Computed values

[DFT (r2SCAN)] Ti8VMo3Al4 in Pmm2: enthalpy of formation = -0.35 eV atom⁻¹
[DFT (r2SCAN)] TcNi2B2 in C2/m: enthalpy of formation = -0.29 eV atom⁻¹
[r²SCAN+rVV10] ScIn3S6 in P2_1/m: enthalpy of formation = -1.11 eV atom⁻¹
[DFT (r2SCAN)] Ga5C4 in P21/c: enthalpy of formation = 0.05 eV atom⁻¹